We ran SCAN+rVV10 on Ga2 Se4 Te1 (I4/m) (+2% strain applied along the [001] axis) and found that its calculated band gap is 1.64 eV.